DFT results

| Compound | Space group | System | Theory | Remark | Energy of formation [eV] |
|---|---|---|---|---|---|
| SrFeRhAs₂ | I4̄m2 | neutral rhodium antisite on the iron site, 25-atom host supercell, chemical potentials taken from the elemental phases | DFT-HSE06 | doubtful: it includes the strain energy of another functional's geometry | -2.64 |